Simulation summary

1. tetragonal Cu8Pt in I4/mmm, O(i)[0] defect, 27-atom cell, from the pure elements: r2SCAN meta-GGA energy of formation 0.13 eV
2. orthorhombic CaO2Zn in Pnma, V(O)[0] defect (6-fold site), 32-atom cell, from the pure elements: r2SCAN+D3(BJ)-ATM (remark: doubtful: it includes the strain energy of another functional's geometry) energy of formation 5.25 eV